Si0.5Ge0.5(100)-(2×1):Cl surface (one Cl on each dimer atom) with 3.3 O per nm² then adsorbed, removal of one surface atom as GeO(g), 1.23 nm² cell by RPBE//r²SCAN+rVV10 (remark: not checked against measurements; a rebuilt layer, which a real surface needn't reach; an upper bound; one random arrangement of the alloy) -> E_rem, lowest value among the sites found, any ligands sourced from the surface 3.14 eV
a-InGaZnO (In:Ga:Zn = 3:2:1), O atom (bonded to 3 In and 1 Ga; 3.14 Å from the defect) at interstitial H (charge +1; as a hydroxyl; nearest metals In at 2.5 Å, In at 2.7 Å, In at 2.7 Å, In at 2.9 Å and Ga at 2.9 Å) by DFT-r2SCAN (remark: such values missed their lab check; a learned potential made the glass) -> NQCC C_Q for ¹⁷O -2.80 MHz, electric field gradient asymmetry parameter 0.30
bare (001) face of TiSi2 in the C54 structure (Strukturbericht notation), (ethylcyclopentadienyl)(pyrrolyl)ruthenium adsorbed, 1.57 nm² cell by r²SCAN+rVV10 (remark: the adsorbed molecule has a nearly broken bond; the slab has a lower form) -> adsorption-induced change in cell dipole moment, positive with the positive end outward 0.41 e Å, adsorbate-induced work function shift -0.50 eV, ΔE_ZPE of adsorption -0.01 eV, harmonic-limit adsorption entropy at 250 °C, 1 bar -204 J/(mol K)
amorphous Si3N4 surface with 4.3 NH2 nm⁻² and 4.3 NH nm⁻², reaction N-H* + Ru(tmm)(CO)3 → N-Ru(CO)3(tmm·H)* (Ru(tmm)(CO)3 = tricarbonyl(trimethylenemethane)ruthenium) at a full inhibitor layer of CF3COOH (bound by CF3COOH + NH2* → C2O2F3* + NH3; 3.4 per nm²), less one molecule per cell,, 1.16 nm² cell, gas at 10 Pa by transition-state theory on ωB97M-V//r²SCAN+rVV10 (remark: not checked against measurements; from a constrained structure, not a true saddle; its edge-sharing tetrahedra may be unusually reactive; one patch of a glass that a learned potential made; the product can fall back, so it assumes a further step that takes 1 s; the slab has a lower form; the true top may be higher; with estimated vibrations) -> log10 of the net rate per site in s⁻¹ at 150 °C, ignoring competing reactions -11.9, log10 of the net rate per site in s⁻¹ at 250 °C, ignoring competing reactions -12.2, log10 of the net rate per site in s⁻¹ at 350 °C, ignoring competing reactions -12.4
non-polar orthorhombic (Pbcn) HfO2 with La on 6.25% of the cation sites and compensating vacancies on 1.56% of the O sites, with the dopants filling adjacent cation planes in turn, normal to the polar phase's c axis, stress-free, Hf30La2O63 cell by r²SCAN+rVV10 (remark: not checked against measurements) -> ΔE vs. Pca2_1 61.8 meV per formula unit
isolated neutral S–W diatomic system, lowest electronic state found, relative to the separate atoms by scalar-relativistic CCSD(T) (remark: not checked against measurements) -> pair potential V(r) at r = 0.45 Å 2277.4 eV, pair potential V(r) at r = 0.5 Å 1632.2 eV, pair potential V(r) at r = 0.6 Å 892.2 eV, pair potential V(r) at r = 0.7 Å 526.9 eV, pair potential V(r) at r = 0.8 Å 323.4 eV
Pt (space group Fm-3m), Ge_Pt at the ISF on the (111) plane by RPBE on r²SCAN geometries (remark: not checked against measurements; a lower structure may be missing; may be too low, as whole planes slid) -> E_seg at the site nearest the fault plane, negative for binding -0.565 eV
the aqueous cleavage of the Si-N bond of Si(NH2)2-NH in the ring Si(NH2)2NH(SiH2NH) (a cluster model of silicon nitride) by HF2⁻, 3 further explicit waters, etchant at 1 mol/L, associative path by ωB97M-V/SMD//B3LYP-D4 (remark: this method missed its lab check) -> free energy of the pre-reaction complex with respect to the isolated reactants at 25 °C 31.6 kJ/mol, Gibbs free energy change at 25 °C from the separated reactants to transition state 1 (Si-F bond-forming step) 38.2 kJ/mol, Gibbs energy change from the separated reactants to the first intermediate (adduct) at 25 °C -29.1 kJ/mol, ΔG(IM2) relative to isolated reactants (adduct, T = 25 °C) -46.6 kJ/mol, product-complex free energy at 25 °C, referenced to the free reactants -116.1 kJ/mol
Ir (space group Fm-3m), B_i center, most stable site, B next to 6 Ir, B taken from α-rhombohedral B by RPBE on rescaled r²SCAN geometries (remark: the same calculation in r2SCAN missed its lab check on heats of solution) -> solution energy E_sol excluding zero-point energy 0.79 eV
amorphous InGaZnO4 (cooled at 270 K/ps), O atom (bonded to 2 Ga and 1 Zn at 1.83 to 1.97 Å), defect-free, quenched sample 7 by r²SCAN with semicore states (remark: such values missed their lab check; a learned potential made the glass) -> NQCC C_Q for ¹⁷O 4.56 MHz
gaseous Hf(NHSi(NH2)3)(MeCp)(CH3)2 by ωB97X-D3(BJ) -> permanent electric dipole moment (μ) 2.78 D
monoclinic HfO2, H_i–N_O center, on the O site with 3 Hf neighbours at a mean 2.08 Å, net spin 1 μB at charge +3 and 0 μB at charge +2, in a metastable form at charge +3 by DD-r²SCAN (remark: it has rearranged away from the named sites; one charge is never the lowest (negative U); the pair isn't bound at some charges; the carrier changes its orbital on the way; the host also self-traps holes; from an extrapolated curve; such barriers missed their lab check, and real ones can be far lower) -> ΔE_b for hole capture, q = +2 (classical, from potential energy curves along the configuration coordinate) 0.03 eV
monoclinic ZrO2, space group P21/c, doped with calcium (9.38% of cation sites) and containing 4.69% compensating oxygen vacancies, stress-free, one quasi-random Zr29Ca3O61 cell by r²SCAN+rVV10 -> β 98.6 degrees, V per cation 35.49 Å^3
step RuHCl3* + H* → RuCl3* + H2* on RuAl(100) with Al termination by RPBE//rev-vdW-DF2 (remark: a stray imaginary mode, so a lower structure may lie near; a lower minimum lies just before the saddle; no saddle was found on the path) -> barrier along the proposed path, relative to the separately adsorbed reactants 1.00 eV
InAs (indium arsenide), N_As center, neutral by HSE06 (partly with r²SCAN force constants) + T-matrix (remark: not checked against measurements) -> phonon-scattering resonance frequency f_res 2.6 THz
tetragonal SrTiO3 (space group I4/mcm), Cu on Ti's site, charge -2, spin 1/2, about C1 symmetry, nucleus: Ti with 6 O at 1.86 to 2.06 Å, 3.84 Å from the atom with the most spin, mean of 2 alike by PBEsol on HSE06 geometries (remark: not checked against measurements; some of the distortion may be the host's own) -> C_Q(⁴⁷Ti) 6.04 MHz